First-principles data

| Compound | Space group | System | Theory | Remark | Result |
|---|---|---|---|---|---|
| HfIrCu | Cmcm, #63 | (010) in-plane biaxial strain of +0.8% | HSE06 | - | electronic DOS in a window of about ±0.2 eV centered on the Fermi energy 0.467 states/eV per atom; strain energy Es 1.774 meV/atom; average in-plane stress (σxx + σyy)/2 (tensile > 0) 2.063 GPa |
| Nb2AlSb3 | P-4m2, #115 | - | optB88-vdW | - | electronic DOS in a window of about ±0.2 eV centered on the Fermi energy 0.270 states/eV per atom |
| CrW2CN2 | C2, #5 | at a pressure of 5 GPa | PBEsol | - | electronic DOS in a window of about ±0.2 eV centered on the Fermi energy 0.542 states/eV per atom; spin polarisation in the vicinity of the Fermi level 12.49 %; maximum atom-resolved spin moment 0.532 μB |
| SrLaNb2O6 | I-42m, #121 | - | r2SCAN-L | - | electronic DOS in a window of about ±0.2 eV centered on the Fermi energy 0.390 states/eV per atom |
| rhombohedral bismuth | - | (11-20) plane strained biaxially by +1.6%, remaining dimensions unchanged | HSE12 | - | electronic DOS in a window of about ±0.2 eV centered on the Fermi energy 0.039 states/eV per atom |
| trigonal barium disilicide | P-3m1, #164 | at a pressure of 2 GPa | HSE03 | - | electronic DOS in a window of about ±0.2 eV centered on the Fermi energy 0.229 states/eV per atom |
| TiMoRu2 | Cmcm | on the lattice of TiTaRu2 | r²SCAN | - | electronic DOS in a window of about ±0.2 eV centered on the Fermi energy 0.906 states/eV per atom |
| PtIr2Si4 | R-3m | at 3 GPa | HSE06 | - | electronic DOS in a window of about ±0.2 eV centered on the Fermi energy 0.287 states/eV per atom |
| HfNbMo6 | P4/mmm, #123 | - | PBEsol | - | electronic DOS in a window of about ±0.2 eV centered on the Fermi energy 0.598 states/eV per atom; G_VRH 97.09 GPa; E_Hill 256.8 GPa; elastic stiffness constant C11 362.8 GPa; elastic stiffness constant C12 207.3 GPa; elastic stiffness constant C13 152.7 GPa |
| RhNi2Al3 | P4/mmm | - | rSCAN | - | electronic DOS in a window of about ±0.2 eV centered on the Fermi energy 0.373 states/eV per atom |
| Sc2Zr2CoNiZn2 | I4mm | at 8 GPa | HSE06 | doubtful: the average over energy may be far from the value at the Fermi level itself, and can even change the other way | electronic DOS in a window of about ±0.2 eV centered on the Fermi energy 0.489 states/eV per atom |
| SnP3 | Pmm2 | on the lattice of SnAs3 | r²SCAN | - | electronic DOS in a window of about ±0.2 eV centered on the Fermi energy 0.480 states/eV per atom |
| ZnSe | Fm-3m | - | r2SCAN+D3(BJ) | - | electronic DOS in a window of about ±0.2 eV centered on the Fermi energy 0.271 states/eV per atom; average Fermi velocity 4.234 10⁵ m/s |
| VHfS4 | P-6m2, #187 | in the WHfS4 lattice | HSE06+D3(BJ) | - | electronic DOS in a window of about ±0.2 eV centered on the Fermi energy 0.052 states/eV per atom; spin polarisation in the vicinity of the Fermi level 66.44 %; maximum atom-resolved spin moment 1.130 μB |
| Co2Al3 | P-3m1, #164 | - | r²SCAN | - | electronic DOS in a window of about ±0.2 eV centered on the Fermi energy 0.758 states/eV per atom |
| TiCoAgCu | P4mm, #99 | at a pressure of 8 GPa | PBEsol | - | electronic DOS in a window of about ±0.2 eV centered on the Fermi energy 0.880 states/eV per atom; average Fermi velocity 2.104 10⁵ m/s; direction-averaged ωp 3.683 eV; in-plane Drude plasma frequency 4.168 eV; free-carrier plasma energy in the c direction 2.438 eV; (ρλ)_avg over directions 12.01 10⁻¹⁶ Ω m² |